Within HISS, a palladium-on-rhodium substitution (site 1 of 2) in hexagonal RhAl2 (space group P-62m) (16.7% Pd doping) is found to have a density of states within about 0.4 eV of the Fermi energy of 0.206 states/eV per atom.

A (110) slab of orthorhombic BaPdS2 (space group Cmcm) (slab thickness = 17.0 Å) was studied in DFT-LDA, where its E_vac − E_CBM equals 3.19 eV.

Within GGA-PBEsol, the (110) surface of MoIr5 (space group C2/m) (10.4 Å film) is found to have a WF of 5.38 eV.

The (110) surface of Rh2CuAl (space group Fm-3m) (8.3 Å film) was studied in r²SCAN, where its density of states within about 0.2 eV of the Fermi energy equals 0.828 states/eV per atom.

In substituting for Al in CaAu8Al4 (space group C2/m) (1 in 8) was studied in MS1, where its density of states within about 0.4 eV of the Fermi energy equals 0.309 states/eV per atom.

Within PBEsol+DMFT, orthorhombic Fe5Pt4Ni (space group Pmmm) is found to have a maximum long-time d-shell magnetic moment in the paramagnetic phase of 2.492 Bohr magnetons and a maximum instantaneous local moment of a d shell of 2.755 Bohr magnetons.

The (11-20) surface of AlNbC2 (space group R-3m) (9.3 Å film) was studied in GGA-PBEsol, where its surface formation energy equals 2.92 J m⁻².

A (11-20) slab of trigonal Ba2SH2 (space group P-3m1) (slab thickness = 8.9 Å) was studied in r²SCAN, where its E_vac − E_CBM equals 1.33 eV.